Calculated properties

RPBE on rescaled r2SCAN geometries predicts that migration of the He interstitial in tantalum nitride (TaN) (P-62m, #189) (remark: not checked against measurements) has an activation energy for migration along [001] neglecting zero-point energy of 0.12 eV and a migration energy E_m along [001] including r2SCAN ZPE of 0.14 eV.